First-principles data

r2SCAN+rVV10 predicts that a lithium atom occupying a zinc lattice site (site 3 of 3) in Hg3Zn3S4Se2 in Pmm2, #25 (1 in 6) has a substitutional energy of 0.16 eV.

PET-OMat-S (machine-learned potential) gives a neutral Br interstitial in Cs2NaAsBr6 in Fm-3m (30-atom cell, from the pure elements) an E_form of 0.91 eV.